Within r2SCAN with HSE06's shift, a-Zn24.5Si8.4Sn5.1In4.2O57.8 (remark: a learned potential made the glass) is found to have a RI at 633 nm of 1.887.
amorphous silver-arsenic-selenium (5 at.% Ag, 48 at.% As and 47 at.% Se) was studied in r2SCAN+rVV10 (remark: a learned potential made the glass), where its density ρ equals 4.764 g/cm³, its E equals 20.5 GPa, its average atomic coordination equals 2.72, its mean bond distance equals 2.482 Å and its formation energy equals -0.00520 eV per atom.
Within r2SCAN with HSE06's shift, a-Zr27.4Ti3.7La2.7O66.2 (remark: a learned potential made the glass) is found to have a calculated Tauc band gap of 4.66 eV and a RI at 633 nm of 2.206.
amorphous Zr53Si30Al17 oxide was studied in r²SCAN (remark: a learned potential made the glass), where its static relative permittivity equals 13.9.
Within r2SCAN+rVV10, a-Si16.7Al10.9P6.5O65.9 (remark: a learned potential made the glass) is found to have a density ρ of 2.368 g/cm³, an E of 67.4 GPa, a mean number of nearest neighbours around a cation of 4.06, a mean bond distance of 1.649 Å and a formation energy of -2.90 eV per atom.
a-Zr22.7Y12.8O64.5 was studied in r2SCAN+rVV10 (remark: a learned potential made the glass), where its density ρ equals 5.448 g/cm³, its E equals 132 GPa, its mean number of nearest neighbours around a cation equals 6.56, its mean bond distance equals 2.199 Å and its formation energy equals -3.75 eV per atom.
Within r2SCAN with HSE06's shift, amorphous silicon-oxygen (93 at.% Si and 7 at.% O, 2.470 g/cm3) (remark: a learned potential made the glass; this method failed a lab check: refractive index) is found to have a RI at 633 nm of 4.205.
Within r2SCAN with HSE06's shift, amorphous germanium-silicon-selenium (50 at.% Ge, 17 at.% Si and 33 at.% Se) (remark: a learned potential made the glass; this method failed a lab check: Tauc gap, between like materials) is found to have a calculated Tauc band gap of 0.834 eV.
amorphous cobalt-hafnium alloy (85 at.% Co and 15 at.% Hf) was studied in r²SCAN (remark: a learned potential made the glass), where its density ρ equals 10.35 g/cm³, its average atomic coordination equals 12.5, its mean bond distance equals 2.597 Å and its formation energy equals -0.0297 eV per atom.
a-Hf16.7Si12Ti4.7O66.7 was studied in r²SCAN (remark: a learned potential made the glass), where its static relative permittivity equals 11.8.
Within r2SCAN+rVV10, a-In21.8Hf8.9Si6.3O63 (remark: a learned potential made the glass) is found to have a density ρ of 6.681 g/cm³, an E of 99.7 GPa, a mean number of nearest neighbours around a cation of 5.41, a mean bond distance of 2.067 Å and a formation energy of -2.50 eV per atom.
Within r²SCAN, amorphous antimony-sulfur (33 at.% Sb and 67 at.% S) (remark: a learned potential made the glass) is found to have a static relative permittivity of 17.7.